First-principles data

crystal	case	functional	remark	result
an α-In2Se3-type monolayer of Ga2SSe2 (Se-Ga-S-Ga-Se from the bottom)	relaxed from a polar start, fourfold metal below and sixfold above	r²SCAN+rVV10	not checked against measurements	theoretical band-gap energy 1.77 eV
180° DW on (110) in o-ZrO2 (Pca21)	a twin that exchanges a and b, by the operation (b,a,-c)	r²SCAN+rVV10	not checked against measurements	theoretical band-gap energy (of a single domain, on the supercell's k-mesh) 4.43 eV; theoretical band-gap energy (with the walls, on the supercell's k-mesh) 4.25 eV; E_VBM − E_VBM(single domain) 0.13 eV; Ec − Ec(single domain) -0.05 eV
zb-Al0.75Sc0.25N supercell whose cation sublattice is 2.08% calcium and whose anion sublattice is 2.08% oxygen	fully relaxed Al35Sc12CaN47O supercell, one special quasi-random structure	DFT-PBEsol	the same calculation in HSE06 missed its lab check	theoretical band-gap energy (counting any defect levels) 2.48 eV
non-polar orthorhombic (Pbcn) HfO2 with Al on 3.12% of the cation sites and V on 3.12% of the cation sites	stress-free, one quasi-random Hf30AlVO64 cell	HSE06 on r²SCAN+rVV10 geometries	not checked against measurements	theoretical band-gap energy (counting any defect levels) 3.49 eV
ZrO2 (polar orthorhombic Pca2₁) doped with Ba on 6.25% of the cation sublattice and charge-balanced by vacancies on 3.12% of O sites	+2% biaxially strained (111) film, disorder represented by a single Zr30Ba2O62 SQS, concerted polarization flip via Pbcm as the oxygens pass between cations from one side of their plane to the other	HSE06 on r²SCAN+rVV10 geometries	the polar phase is strongly distorted	theoretical band-gap energy (at the transition state) 4.85 eV
CaTiO3/CaHfO3 superlattice (perovskite structure, (001) orientation)	alternating blocks of 1 and 1 cation layers, unstressed cell, SG P21	DFT (LDA)	not checked against measurements	theoretical band-gap energy 2.41 eV
zinc blende Zn0.67Mg0.33O with Se on 4.17% of the anion sites	stress-free, one quasi-random Zn32Mg16O46Se2 cell	HSE06 on r²SCAN+rVV10 geometries	this method missed its lab check	theoretical band-gap energy (counting any defect levels) 2.68 eV
perovskite BaZrO3 with 1 Nb for Zr and 1 N for O in 8 formula units	lowest arrangement found, stress-free, space group P4	DFT (LDA)	not checked against measurements	theoretical band-gap energy 2.27 eV
Si-alloyed BaZrO3 perovskite with 1 Si on the Zr sublattice per 8 formula units	no applied stress, monoclinic Cm	HSE06 on r²SCAN+rVV10 geometries	not checked against measurements; its symmetry isn't settled	theoretical band-gap energy 4.66 eV
rock salt AlN with P on 2.08% of the anion sites	variable-cell relaxation to zero stress, Al48PN47 supercell	DFT (LDA)	the same calculation in HSE06 missed its lab check	theoretical band-gap energy (counting any defect levels) 3.80 eV
wurtzite ZnO co-doped with Li (16.7% of cation sites) and Al (16.7% of cation sites)	fully relaxed Zn32Li8Al8O48 supercell, one special quasi-random structure	HSE06 on r²SCAN+rVV10 geometries	this method missed its lab check	theoretical band-gap energy (counting any defect levels) 2.64 eV
HfO2 (polar orthorhombic Pca2₁) doped with La on 6.25% of the cation sublattice and charge-balanced by vacancies on 1.56% of O sites	+1% biaxially strained (001) film, disorder represented by a single Hf30La2O63 SQS, concerted polarization flip via Pbcm as the oxygens pass between cations from one side of their plane to the other	HSE06 on r²SCAN+rVV10 geometries	-	theoretical band-gap energy (at the transition state) 4.94 eV
a bilayer of H-WSeTe (Se-W-Te from the bottom) on H-WSeTe (Te-W-Se from the bottom) in AbA BcB stacking	sites lettered from the bottom, anions in capitals	HSE06 on r²SCAN+rVV10 geometries	not checked against measurements	theoretical band-gap energy 1.31 eV
polar orthorhombic ZrO2 (space group 29) with a cation-site Ti fraction of 12.5%	polar-phase (001) in-plane lattice, ε∥ = +2%, this phase in its lowest-energy epitaxial orientation, single quasirandom Zr28Ti4O64 supercell	HSE06 on r²SCAN+rVV10 geometries	not checked against measurements	theoretical band-gap energy (counting any defect levels) 4.76 eV
layered hexagonal (held flat) AlN with Y on 33.3% of the cation sites	clamped to the wurtzite phase's (0001) plane at +2% biaxial strain, one quasi-random Al32Y16N48 cell	DFT (LDA)	the same calculation in HSE06 missed its lab check	theoretical band-gap energy (counting any defect levels) 1.29 eV
wurtzite AlN with Zn on 8.33% of the cation sites and Zr on 8.33% of the cation sites	(0001) film at -2% biaxial strain, one quasi-random Al40Zn4Zr4N48 cell, lowest unconstrained path found for polarization reversal in 48 formula units	HSE06 on r²SCAN+rVV10 geometries	-	theoretical band-gap energy (at the transition state) 3.48 eV
a bilayer of GaSe-type GaInTe2 (Te-Ga-In-Te from the bottom) on GaSe-type GaInTe2 (Te-In-Ga-Te from the bottom) in AbbA BaaB stacking	sites lettered from the bottom, anions in capitals	HSE06 on r²SCAN+rVV10 geometries	not checked against measurements	theoretical band-gap energy 1.47 eV
ZrO2 (polar orthorhombic Pca2₁) doped with Er on 6.25% of the cation sublattice and charge-balanced by vacancies on 1.56% of O sites	film orientation (001), +2% biaxial strain, single quasi-random Zr30Er2O63 supercell, lowest unconstrained path located for switching 32 formula units	HSE06 on r²SCAN+rVV10 geometries	4f levels left out	theoretical band-gap energy (at the transition state) 4.95 eV
bilayer of MoSiGeN4 (N-Si-N-Mo-N-Ge-N from the bottom) in AbBcBbA CbBaBbC stacking	stacking listed bottom to top, anions in uppercase	rev-vdW-DF2	not checked against measurements	theoretical band-gap energy 0.85 eV
layered hexagonal (held flat) AlN with Mg on 8.33% of the cation sites and Si on 8.33% of the cation sites	clamped to the wurtzite phase's (0001) plane at +2% biaxial strain, one quasi-random Al40Mg4Si4N48 cell	r²SCAN+rVV10	the same calculation in HSE06 missed its lab check	theoretical band-gap energy (counting any defect levels) 3.78 eV
polar orthorhombic (Pca21) HfO2 with Mg on 3.12% of the cation sites, compensating vacancies on 1.56% of the O sites and uncompensated vacancies on 1.56% of the O sites	stress-free, one quasi-random Hf31MgO62 cell	hybrid DFT (HSE06)	not checked against measurements	theoretical band-gap energy (counting any defect levels) 2.74 eV
an α-In2Se3-type monolayer of In2SSe2 (S-In-Se-In-Se from the bottom)	relaxed from a polar start, fourfold metal below and sixfold above	r²SCAN+rVV10	not checked against measurements; another form is lower than the polar one	theoretical band-gap energy 0.88 eV
a bilayer of GaSe-type GaInSe2 (Se-Ga-In-Se from the bottom) in AbbA CbbC stacking	sites lettered from the bottom, anions in capitals	DFT (LDA)	not checked against measurements	theoretical band-gap energy 1.01 eV
wurtzite GaN co-doped with Zn (16.7% of cation sites) and Sn (16.7% of cation sites)	fully relaxed Ga32Zn8Sn8N48 supercell, one special quasi-random structure	HSE06 on r²SCAN+rVV10 geometries	this method missed its lab check	theoretical band-gap energy (counting any defect levels) 1.59 eV